Calculated properties

W-for-Ti substitution at the (131) twin interface in TiSi2 with the C54 structure (substituting for Ti 0.4 Å from the boundary plane, one solute atom per 0.73 nm², with a the shortest axis and c the longest) was studied in r2SCAN meta-GGA (remark: not checked against measurements), where its bulk-to-segregation-site energy difference for the solute, substitutional in bulk TiSi2 as reference (negative = exothermic segregation) equals 0.09 eV.